crystal, case, method, remark, thermochemical threshold at 0 K [eV]
gas-phase dissociative electron attachment e⁻ + GaMeBr → GaMe + Br⁻, -, PBE0-D3(BJ)//ωB97X-D3(BJ), not checked against measurements, -0.77
gas-phase dissociative ionization e⁻ + c-C4H2F4 → C4H2F3⁺ (SMILES F[C]1C=CC1(F)F) + F + 2 e⁻, "parent molecule: 3,3,4,4-tetrafluorocyclobutene", r2SCAN-D4//ωB97X-D3(BJ), -, 12.71